Crystal  Space group  Method  P type limit above valence band [eV]  N type limit below conduction band [eV]
orthorhombic BaY2Te4  Pnma  r2SCAN+rVV10 with HSE06 band edges  -0.60  -0.86